Computed values

crystal	system	functional	remark	lg(r<sub>net</sub> / s⁻¹) per site, competing pathways excluded, T = 150 °C	lg(r<sub>net</sub> / s⁻¹) per site, competing pathways excluded, T = 250 °C	lg(r<sub>net</sub> / s⁻¹) per site, competing pathways excluded, T = 350 °C
aminated monoclinic HfO2(001), with 3.8 bridging NH2 and 3.8 bridging OH per nm²	reaction O-H* + HfCl4 → O-HfCl3* + HCl at a full inhibitor layer of butanethiol (bound by BuSH + NH2* → C4H9S* + NH3; 3.8 per nm²), less one molecule per cell,, 1.06 nm² cell, gas at 10 Pa	transition-state theory on ωB97M-V//r2SCAN+rVV10	not checked against measurements; no saddle was found; the products lie above the transition state; the slab has a lower form; with estimated vibrations	-7.2	-2.6	0.5